First-principles data

Q: What does GGA-PBE give for TaVCo2 (P4/mmm, tetragonal) (lattice fixed to that of TaVRu2)?
A: The total magnetic moment per atom is 0.26 μB/atom.

Q: What does r2SCAN+rVV10 give for Mn2FeTe3 (R-3c, rhombohedral) (8 GPa)?
A: The total magnetic moment per atom is 1.22 μB/atom.

Task: estimate the GGA-PBEsol result for CoPd2Fe (P4/mmm, tetragonal).
Answer: total magnetic moment per atom 1.39 μB/atom

Task: estimate the LDA result for La2NiTiO6 (P4/mmm).
Answer: total magnetic moment per atom 0.00 μB/atom

Q: What does GGA-PBE give for MnFe2Co (Imm2, orthorhombic)?
A: The total magnetic moment per atom is 2.03 μB/atom.

Task: estimate the AM05 result for Fe2PBr (R-3m, rhombohedral).
Answer: total magnetic moment per atom 0.50 μB/atom

Q: What does PBE+U give for EuFe4B4 (P42/n, tetragonal)?
A: The total magnetic moment per atom is 0.55 μB/atom.

Task: estimate the GGA-PBE result for IrCo2 (P3m1, trigonal) (+1% [1-100] uniaxial strain).
Answer: total magnetic moment per atom 0.00 μB/atom

Task: estimate the PW91 result for Ni (Fm-3m).
Answer: total magnetic moment per atom 0.60 μB/atom
When it is measured, the saturation moment per atom is 0.62 μB (0 K).

Q: What does WC give for CrTaC2 (P4/mmm, tetragonal)?
A: The total magnetic moment per atom is 0.54 μB/atom.

Q: What does r²SCAN give for Sr5Cr5Si6 (Cm, monoclinic) (lattice fixed to that of Sr5Mo5Si6) (remark: doubtful)?
A: The total magnetic moment per atom is 0.33 μB/atom.

Task: estimate the revPBE result for FeIr2Ni (P-6m2, hexagonal).
Answer: total magnetic moment per atom 0.33 μB/atom

Task: estimate the WC result for RuCoPtNi (Pmmm, orthorhombic) (lattice fixed to that of FeCoPtNi).
Answer: total magnetic moment per atom 0.50 μB/atom

Task: estimate the GGA-PBE result for bcc Co.
Answer: total magnetic moment per atom 1.78 μB/atom
In the lab, Co (Im-3m) shows a saturation moment per atom of 1.41 μB (bcc).

Task: estimate the LDA result for FeSb (P63/mmc, hexagonal) (AFM stacking of FM (0001) layers).
Answer: total magnetic moment per atom 0.00 μB/atom

Q: What does GGA-PBEsol give for CrNiSe2 (P-3m1)?
A: The total magnetic moment per atom is 0.57 μB/atom.